Compound; Symmetry; Case; Functional; Remark; Result
lithium thioantimonate; Pmn21; -; the study of doping limits (r2SCAN, against HSE06's band edges); -; "E_CBM − E_pin for n-type doping 0.349 eV; p-type Fermi level limit above Ev 1.06 eV"
TlSmF4; Pnma; -; r²SCAN; 4f moments left out; magnetic moment 0.00 Bohr magnetons per atom
AgCuHgGeTe4; I-4; -; r2SCAN+rVV10; -; "G 17 GPa; Young's modulus 47 GPa"
TmCoC2 (100); Amm2; -; RPBE; on (100), with the saddle 0.19 eV below the gas; activation barrier Ea for dissociating gaseous NH3 on the surface, calculated with the RPBE functional 0.00 eV
La4Ge5Si2; P2/m; (100) surface; r²SCAN; -; work function 4.16 eV
Bi2WO6; Aea2; -; r2SCAN+rVV10; -; theoretical energy gap 2.31 eV
MnV2O5; Cmcm; (010) surface; HSE06, as a correction to r2SCAN+rVV10; about 0.9 eV less on a face of like energy; "HSE06-calculated ionization energy (IE) 6.48 eV; EA (HSE06, most stable surface) 4.79 eV"
Cu2BeCl4; I-42m; -; r²SCAN; -; "mass density 3.29 g/cc; energy relative to competing phases 28 meV/atom; cohesive energy per atom 3.41 eV per atom"